Calculated properties

compound & symmetry & functional & energy of formation [eV/atom] \\
\hline
LiScRu4Sb2 & R-3m & r2SCAN & -0.38 \\
Th2N2S & P-3m1, trigonal & HSE06 & -2.16 \\
Ni2Sc2O7 & Fd-3m & r2SCAN & -2.27 \\
MgZn2N2 & Pmma, orthorhombic & r2SCAN & -0.30 \\
LiCu2I3 & Cmc21, orthorhombic & r²SCAN+rVV10 & -0.55 \\
TlSbF6 & R-3 & r2SCAN & -2.48 \\
BaBe4Si3 & P4/mmm, tetragonal & r2SCAN & 0.06 \\
SrGa2Se4 & Cccm & HSE06+D3 & -1.23 \\
CsLiPt3Ga4 & P4/mmm, tetragonal & PBE & -0.49 \\
Ca2ErH3 & P3m1, trigonal & r2SCAN & -0.50 \\
OsBe2H6 & Fm-3m & r2SCAN & 0.13 \\
hexagonal InGaO3 & - & r²SCAN+rVV10 & -2.03 \\